{"formula": "gaseous OsCl4", "case": "name: osmium tetrachloride", "xc": "binary-encounter-Bethe (BEB) theory on Hartree-Fock orbitals with an ωB97M-V threshold", "remark": "not checked against measurements; Hartree-Fock's electronic state may differ from DFT's; a ground state's spin is unsure", "peak value of the total electron ionisation cross-section Q_ion [Å²]": 16.2, "incident electron energy at maximum ionization cross section [eV]": 74}
{"formula": "gaseous Si(NH2)(OMe)2", "case": "name: amidodimethoxosilicon", "xc": "binary-encounter-Bethe (BEB) theory on Hartree-Fock orbitals with an ωB97M-V threshold", "remark": "not checked against measurements", "peak value of the total electron ionisation cross-section Q_ion [Å²]": 13.7, "incident electron energy at maximum ionization cross section [eV]": 82}
{"formula": "gaseous Zr(MeCp)(OMe)", "case": "name: methoxo(methylcyclopentadienyl)zirconium", "xc": "binary-encounter-Bethe (BEB) theory on Hartree-Fock orbitals with an ωB97M-V threshold", "remark": "not checked against measurements; Hartree-Fock's electronic state may differ from DFT's", "peak value of the total electron ionisation cross-section Q_ion [Å²]": 23.2, "incident electron energy at maximum ionization cross section [eV]": 72}
{"formula": "gaseous Ge(CH2tBu)Cl3", "case": "name: trichloro(neopentyl)germane", "xc": "binary-encounter-Bethe (BEB) theory on Hartree-Fock orbitals with an ωB97M-V threshold", "remark": "not checked against measurements", "peak value of the total electron ionisation cross-section Q_ion [Å²]": 24.1, "incident electron energy at maximum ionization cross section [eV]": 74}
{"formula": "gaseous MoCl3(NCMe)2", "case": "name: bis(acetonitrile)trichloromolybdenum", "xc": "binary-encounter-Bethe (BEB) theory on Hartree-Fock orbitals with an ωB97M-V threshold", "remark": "not checked against measurements; Hartree-Fock's electronic state may differ from DFT's", "peak value of the total electron ionisation cross-section Q_ion [Å²]": 27.2, "incident electron energy at maximum ionization cross section [eV]": 72}
{"formula": "gaseous Me2SO2", "case": "name: dimethyl sulfone", "xc": "binary-encounter-Bethe (BEB) theory on Hartree-Fock orbitals with an ωB97M-V threshold", "peak value of the total electron ionisation cross-section Q_ion [Å²]": 10.4}
{"formula": "gaseous Y(OMe)", "case": "name: methoxoyttrium", "xc": "binary-encounter-Bethe (BEB) theory on Hartree-Fock orbitals with an ωB97M-V threshold", "remark": "not checked against measurements; Hartree-Fock's electronic state may differ from DFT's", "peak value of the total electron ionisation cross-section Q_ion [Å²]": 10.3, "incident electron energy at maximum ionization cross section [eV]": 56}
{"formula": "gaseous Ge(allyl)Cl3", "case": "name: (allyl)trichlorogermane", "xc": "binary-encounter-Bethe (BEB) theory on Hartree-Fock orbitals with an ωB97M-V threshold", "remark": "not checked against measurements", "peak value of the total electron ionisation cross-section Q_ion [Å²]": 18.5, "incident electron energy at maximum ionization cross section [eV]": 72}
{"formula": "gaseous AlF3(CO)", "case": "name: carbonyltrifluoroaluminium", "xc": "binary-encounter-Bethe (BEB) theory on Hartree-Fock orbitals with an ωB97M-V threshold", "remark": "not checked against measurements; its ionization threshold is unsure", "peak value of the total electron ionisation cross-section Q_ion [Å²]": 7.18, "incident electron energy at maximum ionization cross section [eV]": 114}
{"formula": "gaseous GaF", "case": "name: gallium monofluoride", "xc": "binary-encounter-Bethe (BEB) theory on Hartree-Fock orbitals with an ωB97M-V threshold", "peak value of the total electron ionisation cross-section Q_ion [Å²]": 3.87}
{"formula": "gaseous Zn(EtCp)2", "case": "name: bis(ethylcyclopentadienyl)zinc", "xc": "binary-encounter-Bethe (BEB) theory on Hartree-Fock orbitals with an ωB97M-V threshold", "remark": "not checked against measurements", "peak value of the total electron ionisation cross-section Q_ion [Å²]": 34.7, "incident electron energy at maximum ionization cross section [eV]": 75}
{"formula": "gaseous V(OH)4", "case": "name: tetrahydroxovanadium", "xc": "binary-encounter-Bethe (BEB) theory on Hartree-Fock orbitals with an ωB97M-V threshold", "remark": "not checked against measurements; its ionization threshold is unsure; Hartree-Fock's electronic state may differ from DFT's", "peak value of the total electron ionisation cross-section Q_ion [Å²]": 9.88, "incident electron energy at maximum ionization cross section [eV]": 100}
{"formula": "gaseous CaI2", "case": "name: calcium diiodide", "xc": "binary-encounter-Bethe (BEB) theory on Hartree-Fock orbitals with an ωB97M-V threshold", "remark": "not checked against measurements", "peak value of the total electron ionisation cross-section Q_ion [Å²]": 15.1, "incident electron energy at maximum ionization cross section [eV]": 48}
{"formula": "gaseous PH2(NEtMe)", "case": "name: (ethylmethylamino)phosphine", "xc": "binary-encounter-Bethe (BEB) theory on Hartree-Fock orbitals with an ωB97M-V threshold", "remark": "not checked against measurements", "peak value of the total electron ionisation cross-section Q_ion [Å²]": 14.5, "incident electron energy at maximum ionization cross section [eV]": 72}
{"formula": "gaseous Rh(EtCp)(cod)", "case": "name: (1,5-cyclooctadiene)(ethylcyclopentadienyl)rhodium", "xc": "binary-encounter-Bethe (BEB) theory on Hartree-Fock orbitals with an ωB97M-V threshold", "remark": "not checked against measurements; Hartree-Fock's electronic state may differ from DFT's", "peak value of the total electron ionisation cross-section Q_ion [Å²]": 40.6, "incident electron energy at maximum ionization cross section [eV]": 75}
{"formula": "gaseous LuCl", "case": "name: lutetium monochloride", "xc": "binary-encounter-Bethe (BEB) theory on Hartree-Fock orbitals with an ωB97M-V threshold", "remark": "not checked against measurements; Hartree-Fock's electronic state may differ from DFT's", "peak value of the total electron ionisation cross-section Q_ion [Å²]": 8.21, "incident electron energy at maximum ionization cross section [eV]": 60}
{"formula": "gaseous Nb(NH2)5", "case": "name: pentaamidoniobium", "xc": "binary-encounter-Bethe (BEB) theory on Hartree-Fock orbitals with an ωB97M-V threshold", "remark": "not checked against measurements; Hartree-Fock's electronic state may differ from DFT's", "peak value of the total electron ionisation cross-section Q_ion [Å²]": 17.8, "incident electron energy at maximum ionization cross section [eV]": 78}
{"formula": "gaseous ZrHF3", "case": "name: trifluorohydridozirconium", "xc": "binary-encounter-Bethe (BEB) theory on Hartree-Fock orbitals with an ωB97M-V threshold", "remark": "not checked against measurements; Hartree-Fock's electronic state may differ from DFT's", "peak value of the total electron ionisation cross-section Q_ion [Å²]": 6.57, "incident electron energy at maximum ionization cross section [eV]": 109}
{"formula": "gaseous CCl2Br2", "case": "name: dibromodichloromethane", "xc": "binary-encounter-Bethe (BEB) theory on Hartree-Fock orbitals with an ωB97M-V threshold", "remark": "not checked against measurements", "peak value of the total electron ionisation cross-section Q_ion [Å²]": 15.1, "incident electron energy at maximum ionization cross section [eV]": 68}
{"formula": "gaseous NF", "case": "name: nitrogen monofluoride", "xc": "binary-encounter-Bethe (BEB) theory on Hartree-Fock orbitals with an ωB97M-V threshold", "remark": "not checked against measurements", "peak value of the total electron ionisation cross-section Q_ion [Å²]": 2.59, "incident electron energy at maximum ionization cross section [eV]": 112}
{"formula": "gaseous PtMe2", "case": "name: dimethylplatinum", "xc": "binary-encounter-Bethe (BEB) theory on Hartree-Fock orbitals with an ωB97M-V threshold", "remark": "not checked against measurements; Hartree-Fock's electronic state may differ from DFT's", "peak value of the total electron ionisation cross-section Q_ion [Å²]": 12.9, "incident electron energy at maximum ionization cross section [eV]": 73}
{"formula": "gaseous PCl3", "case": "name: phosphorus trichloride", "xc": "binary-encounter-Bethe (BEB) theory on Hartree-Fock orbitals with an ωB97M-V threshold", "remark": "not checked against measurements", "peak value of the total electron ionisation cross-section Q_ion [Å²]": 12.0, "incident electron energy at maximum ionization cross section [eV]": 70}
{"formula": "gaseous YBr2(NH2)", "case": "name: amidodibromoyttrium", "xc": "binary-encounter-Bethe (BEB) theory on Hartree-Fock orbitals with an ωB97M-V threshold", "remark": "not checked against measurements; Hartree-Fock's electronic state may differ from DFT's", "peak value of the total electron ionisation cross-section Q_ion [Å²]": 14.7, "incident electron energy at maximum ionization cross section [eV]": 65}
{"formula": "gaseous AsF2", "case": "name: arsenic difluoride", "xc": "binary-encounter-Bethe (BEB) theory on Hartree-Fock orbitals with an ωB97M-V threshold", "remark": "not checked against measurements", "peak value of the total electron ionisation cross-section Q_ion [Å²]": 4.95, "incident electron energy at maximum ionization cross section [eV]": 96}